When RbW4S8 (P-1, no. 2) is calculated with r2SCAN+rVV10, the atomic volume is 23.4 Å3/atom.
When BiSeBr (Pnma, no. 62) is calculated with r2SCAN+D4, the density is 6.71 g/cc and the energy relative to competing phases is -21 meV/atom. As measured, BiSeBr (Pnma) has a density of 6.94 g/cm³ (298 K, X-ray).
When La4OsBr4 (C2/c, no. 15) is calculated with r²SCAN, the density is 5.80 g/cc and the cohesive energy E_c is 4.74 eV per atom.
When 2H-WSeS (P63mc, no. 186) (carriers: holes) is calculated with full matrix elements in PBEsol, on HSE06's bands, the μ_p (full-matrix-element calculation) is 440 cm² V⁻¹ s⁻¹.